Calculated properties

trigonal Bi4As2Te3 in No. 164 | SevenNet-l3i5+D3(BJ) (machine-learned potential) | elastic constant C44: 27.05 GPa | Poisson's ratio (Hill average): 0.319
monoclinic PtPdGeSi in No. 6, uniaxial strain ∥ [001]: -2% | DFT (r2SCAN) | density of states within about 0.2 eV of the Fermi level: 0.235 states/eV per atom | energy relative to the unstrained cell: 2.933 meV/atom | uniaxial stress, positive in tension: -3.141 GPa